DFT results

Formula  Case  Method  Remark  log10 of the site-normalised net rate (s⁻¹) at 250 °C, parallel reactions not considered  log10 of the site-normalised net rate (s⁻¹) at 400 °C, parallel reactions not considered  log10 of the site-normalised net rate (s⁻¹) at 550 °C, parallel reactions not considered
amorphous HfO2 with a surface F density of 6.7 nm⁻²  reaction [C2H6N]* + MoCl5 → Cl* + [C2H6N]MoCl4 at a full inhibitor layer of (dimethylamino)trimethylsilane (bound by SiMe3(NMe2) + F* → C2H6N* + SiC3H9F; 2.5 per nm²), 10 Pa gas pressure, 1.19 nm² cell  transition-state theory on rev-vdW-DF2//r²SCAN+rVV10  not checked against measurements; an unconfirmed saddle; in the adsorbed product the ligand only bridges to the surface; one patch of a glass that a learned potential made; other bonds change too; the slab has a lower form; with estimated vibrations  -3.5  -3.0  -2.8